Computed values

Crystal  System  Method  Remark  Result
AlHF* → AlH* + F* on Rh(111)  -  harmonic transition-state theory on optB88-vdW//rev-vdW-DF2  the same calculation in rev-vdW-DF2 missed its lab check on barriers; a bond is so stretched that an adsorbate may be little more than its pieces  log10 of the rate constant of the forward reaction in s⁻¹ at 200 °C -11.5; log10 of the rate constant of the forward reaction in s⁻¹ at 300 °C -7.3; log10 of the rate constant of the forward reaction in s⁻¹ at 400 °C -4.3
the reaction Ru(CH2CHCHCH2)* → Ru(CH2CHCHCH)* + H* on Ru(10-15)  -  harmonic transition-state theory on rev-vdW-DF2  this method missed its lab check on barriers  log10 of the rate constant of the forward reaction in s⁻¹ at 200 °C 7.9; log10 of the rate constant of the forward reaction in s⁻¹ at 300 °C 8.7; log10 of the rate constant of the forward reaction in s⁻¹ at 400 °C 9.4; log10(k_rev/s⁻¹) at 300 °C, per site at unit coverages 5.7
the reaction CHCHCHCHCH* → CHCHCCHCH* + H* on Mo(110)  -  harmonic transition-state theory on rev-vdW-DF2  this method missed its lab check on barriers  log10 of the rate constant of the forward reaction in s⁻¹ at 200 °C 10.5; log10 of the rate constant of the forward reaction in s⁻¹ at 300 °C 11.0; log10 of the rate constant of the forward reaction in s⁻¹ at 400 °C 11.4; log10(k_rev/s⁻¹) at 300 °C, per site at unit coverages 5.6
H₂O(ads) → OH(ads) + H(ads) on Si-terminated tetragonal WSi₂(112)  -  harmonic transition-state theory on r2SCAN+rVV10//rev-vdW-DF2  the same calculation in rev-vdW-DF2 missed its lab check on barriers  log10 of the rate constant of the forward reaction in s⁻¹ at 200 °C 9.0; log10 of the rate constant of the forward reaction in s⁻¹ at 300 °C 9.5; log10 of the rate constant of the forward reaction in s⁻¹ at 400 °C 9.8; log10(k_rev/s⁻¹) at 300 °C, per site at unit coverages -4.9; reactive sticking coefficient at 300 °C (log10) -1.0
scission of surface-bound AlH(CH₃)Cl into surface-bound AlHCl and CH₃ on the Al/Ni termination of NiAl(110)  -  harmonic transition-state theory on r2SCAN+rVV10//rev-vdW-DF2  the same calculation in rev-vdW-DF2 missed its lab check on barriers  log10 of the rate constant of the forward reaction in s⁻¹ at 200 °C 4.7; log10 of the rate constant of the forward reaction in s⁻¹ at 300 °C 6.0; log10 of the rate constant of the forward reaction in s⁻¹ at 400 °C 6.9; log10(k_rev/s⁻¹) at 300 °C, per site at unit coverages 10.8; reactive sticking coefficient at 300 °C (log10) 0.0
reaction SiHCl2* → SiHCl* + Cl* on Si-terminated ZrSi2(021) (axes c < a < b)  -  harmonic transition-state theory on rev-vdW-DF2  this method missed its lab check on barriers  log10 of the rate constant of the forward reaction in s⁻¹ at 200 °C 8.7; log10 of the rate constant of the forward reaction in s⁻¹ at 300 °C 9.3; log10 of the rate constant of the forward reaction in s⁻¹ at 400 °C 9.7; log10(k_rev/s⁻¹) at 300 °C, per site at unit coverages 3.9
the reaction SiF3CH3* → SiF2CH3* + F* on Si-terminated tetragonal MoSi2(112) precovered with 14.5 F per nm²  1.24 nm² cell  harmonic transition-state theory on rev-vdW-DF2  this method missed its lab check on clean surfaces' barriers; the surface itself rearranges; the layer rearranges into a lower form than its reference; an adsorbed state may be short-lived; the layer has a lower arrangement that the search missed; counts from the reactant's rearranged layer; the top may be too high, as its layer is in a higher form than the reactant's; may include a further rebuilding of the surface  log10 of the rate constant of the forward reaction in s⁻¹ at 200 °C -14.7; log10 of the rate constant of the forward reaction in s⁻¹ at 300 °C -10.0; log10 of the rate constant of the forward reaction in s⁻¹ at 400 °C -6.8
reaction Al(acac)(CH3)2* → Al(acac)(CH3)* + CH3* on Co(0001)  acac: acetylacetonate  harmonic transition-state theory on r2SCAN+rVV10//rev-vdW-DF2  the same calculation in rev-vdW-DF2 missed its lab check on barriers; its magnetic state may differ from rev-vdW-DF2's; no saddle, as the path falls straight to the products  log10 of the rate constant of the forward reaction in s⁻¹ at 200 °C 12.9; log10 of the rate constant of the forward reaction in s⁻¹ at 300 °C 12.9; log10 of the rate constant of the forward reaction in s⁻¹ at 400 °C 12.8; log10(k_rev/s⁻¹) at 300 °C, per site at unit coverages 8.4; reactive sticking coefficient at 300 °C (log10) 0.0
cyclo[C(CH₂CH₃)(SiCl₃)CHCHCHCH](ad) → C2H5C5H4(ad) + SiCl₃(ad) reaction on the Ni termination of δ-Ni₂Si(100) (unit cell with b < a < c)  -  harmonic transition-state theory on optB88-vdW//rev-vdW-DF2  the same calculation in rev-vdW-DF2 missed its lab check on barriers; only an estimate, as no saddle converged  log10 of the rate constant of the forward reaction in s⁻¹ at 200 °C -3.3; log10 of the rate constant of the forward reaction in s⁻¹ at 300 °C -0.1; log10 of the rate constant of the forward reaction in s⁻¹ at 400 °C 2.1; log10(k_rev/s⁻¹) at 300 °C, per site at unit coverages -11.7; reactive sticking coefficient at 300 °C (log10) -2.4
TiCl₄(ad) + Al(N(CH₃)₂)2(ad) → TiCl₃(ad) + Al(N(CH₃)₂)2Cl(ad) on Al₃Ti(110) (Al-terminated)  -  harmonic transition-state theory on RPBE//rev-vdW-DF2  -  200 °C forward rate constant per site at unit coverages, log10(k/s⁻¹) 2.9; 300 °C forward rate constant per site at unit coverages, log10(k/s⁻¹) 4.6; 400 °C forward rate constant per site at unit coverages, log10(k/s⁻¹) 5.8; log10(k_rev/s⁻¹) at 300 °C, per site at unit coverages 5.4
CH₃NC* → CH₂NC* + H* on Ni(111)  -  harmonic transition-state theory on rev-vdW-DF2  this method missed its lab check on barriers  log10 of the rate constant of the forward reaction in s⁻¹ at 200 °C 0.5; log10 of the rate constant of the forward reaction in s⁻¹ at 300 °C 2.3; log10 of the rate constant of the forward reaction in s⁻¹ at 400 °C 3.6; log10(k_rev/s⁻¹) at 300 °C, per site at unit coverages 5.6
OSiO_ads → SiO_ads + O_ads on silicon-terminated Mo₃Si(110)  -  harmonic transition-state theory on r2SCAN+rVV10//rev-vdW-DF2  the same calculation in rev-vdW-DF2 missed its lab check on barriers  log10 of the rate constant of the forward reaction in s⁻¹ at 200 °C 2.2; log10 of the rate constant of the forward reaction in s⁻¹ at 300 °C 4.1; log10 of the rate constant of the forward reaction in s⁻¹ at 400 °C 5.4; log10(k_rev/s⁻¹) at 300 °C, per site at unit coverages 8.5